Ni2InTe (space group Pbcm), (010) surface, 10.2 Å film by HSE12 (remark: doubtful: it includes the strain energy of another functional's geometry) => surface energy 0.9 J/m²
cesium silver bismuth chloride double perovskite, Pb_Ag, 1 in every 4 substituted by DFT-r2SCAN => lattice constant a 10.95 Å, mean distance from the doped site to its 6 nearest neighbours 2.781 Å, change in volume per atom 4.154 %
Ti12Al3CdP2 (titanium aluminum cadmium phosphide) (space group No. 174) by PET-OMat-S (machine-learned potential) => transverse speed of sound in a polycrystal 3.351 km/s, elastic Debye temperature 436.8 K
Ag2SbBS4 (space group No. 31), V_S^{0} (site 1 of 3), calculated in a cell of 32 atoms by DFT-HSE06 => calculated widest gap near the Fermi level 1.397 eV, calculated gap between filled and empty levels 1.397 eV
Sc3PdAg3O8 (scandium palladium silver oxide) (space group No. 12), Cd_Ag (site 2 of 2), 1 in every 6 substituted by r2SCAN+D3(BJ) (remark: doubtful: the cells may differ in a second way, such as a distortion that only some of them made, so their differences needn't come from the stated change) => substitution energy -1.1 eV
Y3ScO6 (yttrium scandium oxide) (space group No. 36), Al_Sc, 1 in every 4 substituted by DFT-HSE06 => lattice constant a 8.845 Å, lattice constant b 11.06 Å, lattice constant c 5.485 Å, change in volume per atom -0.003 %
Pb2SnSe2Te (space group No. 156), Bi_Sn, 1 in every 4 substituted by DFT (LDA) (remark: doubtful: it includes the strain energy of another functional's geometry) => substitution energy 0.6 eV
Sr2IrCoSi2 (strontium iridium cobalt silicide) (space group No. 115), Ir_Si^{0}, calculated in a cell of 24 atoms by DFT-r2SCAN => density of states within about 0.4 eV of the Fermi level 0.619 states/eV per atom
CoPtSe4, sheet by DFT (LDA) (remark: doubtful) => work function 5.6 eV
Zr3NbC4 (space group Cmmm), Hf substituting for Zr (site 1 of 2), 1 in 12 by DFT-PBEsol => substitution energy -0.1 eV
PtNb2Te6 (platinum niobium telluride) (space group No. 12) by rVV10 => formation energy -0.3 eV per atom
LaCoGeN(100) surface (space group No. 129), film 9.6 angstroms in thickness by DFT-HSE06 (remark: doubtful: it includes the strain energy of another functional's geometry) => surface energy 1.6 J/m²